First-principles data

Within r²SCAN+rVV10, wz-GaN:Li,Si with 12.5% Li and 25% Si as percentages of all cation sites (0 GPa, Ga₃₀Si₁₂Li₆N₄₈ quasirandom supercell, single configuration) (remark: not checked against measurements) is found to have a longitudinal sound speed along c at open circuit of 8.66 km/s.
θ-CuGa₂ ((110) surface orientation, [11̄0] transport direction, no grain boundaries, purely diffuse surface scattering) was studied in r²SCAN + a Boltzmann size-effect model (remark: not checked against measurements; its bulk resistivity comes from a calculation that missed its lab check), where its thin-film resistivity at 295 K (5 nm thick) equals 17.1 μΩ cm, its thin-film resistivity at 295 K (10 nm thick) equals 12.0 μΩ cm and its thin-film resistivity at 295 K (20 nm thick) equals 9.13 μΩ cm.
CCN adsorbed on the (111) facet of NiSi₂ with Si as the terminating layer was studied in RPBE//rev-vdW-DF2 (remark: the same calculation in rev-vdW-DF2 missed its lab check), where its formation energy (against CH4(g), NH3(g) and H2(g)) equals 5.30 eV.
Within r²SCAN, aluminum-doped HfO₂ in the polar Pca2_1 phase, Al on 6.25% of cation sites with compensating V_O on 1.56% of O sites (in-plane lattice fixed to the polar phase's (111) plane at -2% biaxial strain, most stable orientation of this phase, one Hf₃₀Al₂O₆₃ special quasirandom structure) (remark: not checked against measurements; the best-oriented polar phase is strongly distorted) is found to have a shortest edge of the pseudocubic cell of 5.010 Å, a middle edge of the pseudocubic cell of 5.034 Å and a longest edge of the pseudocubic cell of 5.227 Å.
Within PBEsol on rescaled r²SCAN geometries, a self-supporting film (orientation (110), thickness 1.78 nm) of cubic Mo (Im3̄m, No. 229) (8-atomic-layer-thick film) is found to have a density of states at the Fermi level of 0.708 states/(eV atom).
Within r²SCAN with semicore states, a Ga atom (bonded to 4 O at 1.82 to 1.85 Å) in amorphous Ga-Zn oxide (Ga:Zn = 5:1) (defect-free, quenched sample 2) (remark: such values missed their lab check; a learned potential made the glass) is found to have a quadrupole coupling C_Q of ⁷¹Ga of 12.8 MHz.
a Si dangling bond (backed by two O and one Ge) with added OH near the interface of SiO2 on Ge(001) (1.1 Å from interface 2 on the amorphous SiO₂ side) was studied in HSE (remark: one site in one model; the site was built around H, so may be tight; a lower structure may be missing; not checked against measurements), where its binding energy (positive if bound) relative to a free OH radical (Fermi level at the VBM of Ge) equals 4.28 eV, its binding energy (positive if bound) relative to a free OH radical (Fermi level at mid-gap of Ge) equals 4.61 eV and its binding energy (positive if bound) relative to a free OH radical (Fermi level at the CBM of Ge) equals 4.94 eV.
A Zn atom (bonded to 3 O; to 4 O without the defect; 2.98 Å from the defect) at interstitial H (charge -1; as a hydroxyl; nearest metals In at 2.3 Å, Zn at 2.4 Å, Zn at 2.6 Å, In at 2.7 Å and Zn at 2.7 Å) in amorphous In-Zn oxide (In:Zn = 1:3) was studied in r²SCAN (remark: such values missed their lab check; a learned potential made the glass; it may ionize in a larger cell; metals trap two of the electrons, and in HSE06 such forms are almost never as stable as charge +1), where its quadrupole coupling C_Q of ⁶⁷Zn equals 22.6 MHz and its field-gradient asymmetry η equals 0.86.
Within HSE06-D3(BJ)//r²SCAN+rVV10 with a CCSD(T) cluster correction, the reaction O-H* + SiH3Me → O-SiH2Me* + H2 (first ligand exchange) on amorphous SiO₂ surface with 4.1 OH groups per square nanometer (1.45 nm² supercell) (remark: r2SCAN+rVV10 missed its lab check on barriers; one patch of a glass that a learned potential made) is found to have an activation barrier (from the adsorbed state) of 1.86 eV, a transition-state energy (relative to the separated reactants) of 1.30 eV, a reverse barrier (from the adsorbed products) of 2.51 eV and an overall barrier (largest rise from any state to a later one, desorption included) of 1.86 eV.
Within HSE, interstitial O in amorphous In-Ga oxide (In:Ga = 1:5) (mean over 3 sites with 1 In + 2 Ga around the defect's anion, Fermi level at the conduction band minimum, against ½O2) (remark: a learned potential made the glass; not checked against measurements, and a related check on crystals missed) is found to have a formation energy (charge -2) of -1.44 eV.
the CH₄/wurtzite ZnO(101̄0) adsorption system, fluorinated surface with 11.9 fluorine atoms/nm² (molecularly adsorbed at 0.75 per nm²) was studied in r²SCAN+rVV10 (remark: not checked against measurements; the surface is metastable, as it has a lower form), where its adsorption energy (negative if bound) equals -0.22 eV.
The (211) surface of Al3Ti (I4/mmm) (outer planes as cut: Ti/Al/Al/Al at depths of 0.0/0.4/0.8/1.3 Å, axes: 3.8 × 3.8 × 8.6 Å) was studied in optB88-vdW//rev-vdW-DF2 (remark: not checked against measurements), where its surface energy (at mid-range chemical potentials) equals 2.19 J/m2.
nitrogen substituting for oxygen in amorphous indium gallium zinc oxide (In:Ga:Zn = 3:1:2) (at an O site originally bonded to Zn at 1.94 Å, Ga at 1.95 Å, Zn at 2.06 Å, In at 2.24 Å) was studied in HSE (remark: a learned potential made the glass; not checked against measurements, and a related check on crystals missed; a single hole may be bound too weakly; one site in one model; may include the glass's own relaxation), where its effective correlation energy U equals -1.03 eV.
a two-atom system of uncharged Sr and In in free space (for the lowest-energy unrestricted determinant found) was studied in scalar-relativistic r²SCAN, where its net number of unpaired spins (0.7 Å apart) equals 3, its net number of unpaired spins (0.8 Å apart) equals 1, its net number of unpaired spins (0.9 Å apart) equals 1, its net number of unpaired spins (1 Å apart) equals 1, its net number of unpaired spins (1.1 Å apart) equals 1 and its net number of unpaired spins (1.2 Å apart) equals 1.
Within PBEsol ΔSCF on r²SCAN+rVV10 geometries, a surface Hf atom (bonded to 6 O, and to O of the adsorbate; 3.2 Å below the adsorbate-free surface's top heavy atom) beside reacted MeSO3H (split into CH3O3S (on Hf) and H (on O)) on amorphous HfO₂ with a surface OH density of 6.7 nm⁻² (at a coverage of 0.84/nm²) (remark: its lab check passed, but had no case like this; one small patch, and a learned potential made the glass; its calibration, in a metal, may not carry over; other products may be lower; less sure for a transition metal in a compound) is found to have a core-level Hf 4f7/2 binding energy (from the vacuum level of the adsorbate-free surface, calibrated to one measured line) of 20.50 eV.
Within transition-state theory on r²SCAN+rVV10, the reaction Ru(chd)(CO)3 → RuC9H8O3(NH2)* (in which the surface's Si-N bond parts, with what it took from the surface in brackets; Ru(chd)(CO)3 = tricarbonyl(1,3-cyclohexadiene)ruthenium) at a full inhibitor layer of butanal (bound by butanal → C4H8O*; 0.9 per nm²) on amorphous Si3N4 with 4.3 NH2 and 4.3 NH per nm² (1.16 nm² cell, gas at 10 Pa) (remark: not checked against measurements; its edge-sharing tetrahedra may be unusually reactive; one patch of a glass that a learned potential made; the slab has a lower form; with estimated vibrations) is found to have a log10 of the prefactor of the reaction from the adsorbed state in s⁻¹ (250 °C) of 11.2 and a log10 of the rate constant of the reaction from the adsorbed state in s⁻¹ (250 °C) of -1.3.
the gas-phase reaction BH2N(CH3)2 → BH2NCH3 + CH3 was studied in r²SCAN+rVV10//PBE0-D3(BJ) (remark: not checked against measurements), where its reaction enthalpy at 298 K equals 330.0 kJ/mol.
Within HISS, Sb on Si's site next to a vacancy of Si in diamond cubic Si (Fd-3m) (net spin 0 μB at charge +1 and 1 μB at charge 0) (remark: the spin is unsure; such values missed their lab check) is found to have a relaxation energy (charge +1, from the geometry of charge 0) of 0.15 eV, a Huang Rhys factor (charge +1, from the geometry of charge 0) of 7.1, an effective phonon energy (charge +1, along the +1/0 configuration coordinate) of 22 meV, a relaxation energy (charge 0, from the geometry of charge +1) of 0.16 eV, a Huang Rhys factor (charge 0, from the geometry of charge +1) of 7.2 and an effective phonon energy (charge 0, along the +1/0 configuration coordinate) of 23 meV.
the gas-phase reaction CH2CCHCCH → CH2CCCCH + H was studied in ωB97M(2)//PBE0-D3(BJ), where its reaction enthalpy at 298 K equals 350.8 kJ/mol.
The reaction SiHCl3(g) + H* → SiHCl2* + HCl(g) (exchange with a surface group; the two bonds swap partners) at a surface Ge atom on H-terminated Ge(111) (1.25 nm² surface cell) was studied in ωB97M-V//r²SCAN+rVV10 with a CCSD(T) cluster correction (remark: not checked against measurements), where its adsorption energy before reaction (negative if bound) equals -0.31 eV, its reaction energy (from the separated reactants to the separated products) equals 0.37 eV, its reaction energy (from the separated reactants to the adsorbed products, before desorption) equals 0.16 eV and its desorption energy of the gaseous product equals 0.21 eV.
Within transition-state theory on ωB97M(2)//PBE0-D3(BJ), the gas-phase reaction BH2(nPr) → BH + C3H8 (remark: not checked against measurements) is found to have a log10 of the high-pressure rate constant in s⁻¹ (200 °C) of -30.7, a log10 of the high-pressure rate constant in s⁻¹ (300 °C) of -23.0 and a log10 of the high-pressure rate constant in s⁻¹ (400 °C) of -17.6.
An O atom (bonded to 2 In, 1 Ga and 1 Zn; 2.94 Å from the defect) at an O vacancy holding one H (charge +1; as H on metal; the missing O was bonded to 1 In, 1 Ga and 1 Zn; nearest metals Zn at 1.9 Å, Ga at 2.0 Å, In at 2.2 Å, Ga at 2.6 Å and Ga at 2.9 Å) in amorphous InGaZnO4 was studied in r²SCAN (remark: not checked against measurements; a learned potential made the glass; without the cell's charged background, about 0.2 eV higher per unit of positive charge; with the core hole its sign may differ), where its initial-state O 1s binding-energy shift (relative to its element's mean in the defect-free film) equals 0.44 eV and its initial-state O 1s binding-energy shift (relative to the same atom without the defect) equals 0.09 eV.
A self-supporting film (orientation (112̄0), thickness 0.44 nm) of hexagonal C1 W1 (P6̄m2, No. 187) (3 monolayers, 300 K, transport along [11̄00]) was studied in PBEsol + non-self-consistent spin-orbit coupling on rescaled r²SCAN geometries (remark: not checked against measurements; functionals differ widely on its moments), where its ballistic conductance per width equals 2.42 G₀/nm, its ballistic conductance per cross-sectional area equals 0.430 ×10¹⁵ S/m², its ratio to the bulk's ballistic conductance per area equals 1.44 and its ratio to the bulk's conductivity (at the same constant relaxation time) equals 0.686.
Within PBE0-D3(BJ), the gas-phase reaction TaCl4(dmae) → TaCl4 + dmae (dmae: 2-dimethylaminoethoxo) (remark: not checked against measurements) is found to have a bond dissociation enthalpy at 298 K of 441.4 kJ/mol and a reaction entropy at 298 K and 1 bar of 228 J/(mol K).